DFT results

H loss from adsorbed N2H4 to give NH2NH* and H* on Mo(110) after preadsorption of 1.7 C5H5 per nm² (slab area 1.75 × 10⁻¹⁴ cm² per cell) was studied in harmonic transition-state theory on r²SCAN+rVV10//rev-vdW-DF2 (remark: the same calculation in rev-vdW-DF2 missed its lab check on clean surfaces' barriers; any barrier to entering the layer is left out), where its log10 of the reactive uptake coefficient at 300 °C, excluding site blocking by the layer equals 0.0.

Within harmonic transition-state theory on r²SCAN+rVV10//rev-vdW-DF2, NH3* dissociation to NH2* + H* on O/Ru(0001) with 11.8 O atoms/nm² (slab area 1.02 × 10⁻¹⁴ cm² per cell) (remark: the same calculation in rev-vdW-DF2 missed its lab check on clean surfaces' barriers; any barrier to entering the layer is left out) is found to have a log10 of the reactive uptake coefficient at 300 °C, excluding site blocking by the layer of -3.5.

the decomposition of SiH3Cl* to SiH3* + Cl* over silicon-terminated tetragonal MoSi2(112) with preadsorbed oxygen (12.1 atoms/nm²) (slab area 1.24 × 10⁻¹⁴ cm² per cell) was studied in harmonic transition-state theory on r²SCAN+rVV10//rev-vdW-DF2 (remark: the same calculation in rev-vdW-DF2 missed its lab check on clean surfaces' barriers; the layer has a lower arrangement that the search missed; the surface itself rearranges; may include a further rebuilding of the surface), where its log10 of the reactive uptake coefficient at 300 °C, excluding site blocking by the layer equals -10.2.

Within harmonic transition-state theory on optB88-vdW//rev-vdW-DF2, the reaction O2* → 2 O* on Ir(111) precovered with 1.9 (MeCp) per nm² (slab area 1.61 × 10⁻¹⁴ cm² per cell) (remark: the same calculation in rev-vdW-DF2 missed its lab check on clean surfaces' barriers; any barrier to entering the layer is left out) is found to have a log10 of the reactive uptake coefficient at 300 °C, excluding site blocking by the layer of 0.0.

SiH4* dissociation to SiH3* + H* on Cl/Rh(111) with 4.0 Cl atoms/nm² (slab area 1.01 × 10⁻¹⁴ cm² per cell) was studied in harmonic transition-state theory on r²SCAN+rVV10//rev-vdW-DF2 (remark: the same calculation in rev-vdW-DF2 missed its lab check on clean surfaces' barriers; any barrier to entering the layer is left out; no saddle was found on the path; the slab's lower magnetic state isn't used; further bonds break past the saddle), where its log10 of the reactive uptake coefficient at 300 °C, excluding site blocking by the layer equals 0.0.

Within harmonic transition-state theory on optB88-vdW//rev-vdW-DF2, TiBr4(ads) → TiBr3(ads) + Br(ads) on Al-terminated Al3Ti(110) (remark: the same calculation in rev-vdW-DF2 missed its lab check on barriers; no saddle was found on the path) is found to have a log₁₀ of the surface reaction probability per collision from the gas phase at 300 °C of 0.0.

Within harmonic transition-state theory on optB88-vdW//rev-vdW-DF2, the reaction Ni(PF3)4* → Ni(PF3)3* + PF3* on Al/Ni-terminated NiAl(110) precovered with 4.9 Al(CH3) per nm² (slab area 1.64 × 10⁻¹⁴ cm² per cell) (remark: the same calculation in rev-vdW-DF2 missed its lab check on clean surfaces' barriers; any barrier to entering the layer is left out; only an estimate, as no saddle converged) is found to have a log10 of the reactive uptake coefficient at 300 °C, excluding site blocking by the layer of -4.1.

Within harmonic transition-state theory on optB88-vdW//rev-vdW-DF2, the reaction Cu(acac)2* → Cu(acac)* + acac* on Al-terminated θ-CuAl2(001) precovered with 1.1 acac per nm² (1.83 nm² cell, acac: acetylacetonate) (remark: the same calculation in rev-vdW-DF2 missed its lab check on clean surfaces' barriers; the barrier may be far too high, as the path may not begin at the reactant's lowest pose; the surface itself rearranges; may be too fast, as any rise to the separated fragments isn't counted) is found to have a log10 of the reactive uptake coefficient at 300 °C, excluding site blocking by the layer of 0.0.